{"formula": "CaHgF4", "sg": "Cmmm", "xc": "DFT-r2SCAN", "remark": "doubtful", "hole mass (harmonic mean over directions) [m_e]": 2.323}
{"formula": "trigonal ordered In0.25Ga0.75As", "sg": "P3m1, trigonal", "xc": "DFT-r2SCAN", "volume [Å³ per atom]": 24.2}
{"formula": "Fe4CoPt5", "sg": "P4/mmm", "xc": "DFT-PBEsol", "volume [Å³ per atom]": 13.3}
{"formula": "ZnHgSeTe", "sg": "R3m", "xc": "Stillinger-Weber (force field)", "volume [Å³ per atom]": 27.7}
{"formula": "CuInSn", "sg": "P3m1", "xc": "DFT-r2SCAN", "density of states within about 0.2 eV of the Fermi level [states/eV per atom]": 0.313, "mean Fermi velocity [10⁵ m/s]": 11.40}
{"formula": "tetragonal Ba2FeNbO6", "sg": "P4/mmm, tetragonal", "case": "+2.4% shear strain between [100] and [001]", "xc": "SevenNet-l3i5 (machine-learned potential)", "energy relative to the unstrained cell [meV/atom]": 2.146, "shear stress [GPa]": 2.048}
{"formula": "rhombohedral AuAgAl", "sg": "R3m, rhombohedral", "xc": "TPSS", "remark": "doubtful", "mean Fermi velocity [10⁵ m/s]": 9.608}
{"formula": "In2GeSiO7", "sg": "Cm", "case": "-1% biaxial strain in the (010) plane", "xc": "DFT-PBEsol", "longest distance from O to its first shell of neighbours [Å]": 1.763, "strain normal to the (010) plane [%]": 1.169}